- a Ge dangling bond (backed by two Si and one Ge) near the interface of SiO2 on relaxed Si0.5Ge0.5(001), 0.9 Å into the Si0.5Ge0.5 from interface 1: HISS (remark: one site in one model; one charge is only metastable; the same calculation in HSE06 failed its lab check on Si and SiC) E(+1/0) − EV, with EV of Si₀.₅Ge₀.₅ -0.32 eV